First-principles data

tetragonal ordered Ge0.25Si0.75 (I-42d), +3% axial strain in the [100] direction / DFT (PBEsol) / E_strain 6.756 meV atom⁻¹ / tension-positive uniaxial stress 3.573 GPa
zinc-blende AlN, biaxially strained by -1% in the (001) plane / TM / E_strain 1.919 meV atom⁻¹ / average in-plane stress (σ_xx + σ_yy)/2 (tensile > 0) -2.900 GPa
trigonal LuBaO6I (P312), biaxially strained by +2% in the (0001) plane / r2SCAN meta-GGA / E_strain 8.855 meV atom⁻¹ / average in-plane stress (σ_xx + σ_yy)/2 (tensile > 0) 4.257 GPa
AgPS (Pnma), -2.4% biaxial strain in the (001) plane / r2SCAN meta-GGA / E_strain 6.553 meV atom⁻¹ / average in-plane stress (σ_xx + σ_yy)/2 (tensile > 0) -2.149 GPa
rhombohedral graphite (C), [1-100]–[11-20] shear strain: +2.25% / optB88-vdW / E_strain 6.117 meV atom⁻¹ / τ_shear 9.943 GPa
Ag2HgCl2Br2 (C2), +1.12% shear strain between [001] and [010] / DFT (PBEsol) / E_strain 0.056 meV atom⁻¹ / τ_shear 0.054 GPa
rhombohedral Ga2Zn3Se6 (R3), +2% axial strain in the [0001] direction / DFT (PBEsol) / E_strain 2.714 meV atom⁻¹ / tension-positive uniaxial stress 1.854 GPa
LiC2O2 (C2/m), +2% biaxial strain in the (010) plane / DFT (PBEsol) / E_strain 2.568 meV atom⁻¹ / average in-plane stress (σ_xx + σ_yy)/2 (tensile > 0) 1.803 GPa
InAl2GaAs2Sb2 (Pm), -1.5% biaxial strain in the (010) plane / DFT (PBEsol) / E_strain 4.332 meV atom⁻¹ / average in-plane stress (σ_xx + σ_yy)/2 (tensile > 0) -1.712 GPa
AuSn2 (Pnnm), +3% biaxial strain in the (010) plane / PET-OMat-S (machine-learned potential) (remark: doubtful: it relaxed to a cell whose proportions differ from the given one's by over 8%) / E_strain 5.468 meV atom⁻¹ / average in-plane stress (σ_xx + σ_yy)/2 (tensile > 0) 0.895 GPa
orthorhombic ordered Mg0.4Cd0.6S (Imm2), biaxially strained by +2% in the (100) plane / r2SCAN meta-GGA / E_strain 5.701 meV atom⁻¹ / average in-plane stress (σ_xx + σ_yy)/2 (tensile > 0) 1.888 GPa
hexagonal CuLaO2 (P6_3/mmc), (0001) biaxial strain, ε_∥ = +1%, ε_⊥ = 0 / DFT (PBEsol) / E_strain 2.014 meV atom⁻¹ / average in-plane stress (σ_xx + σ_yy)/2 (tensile > 0) 2.271 GPa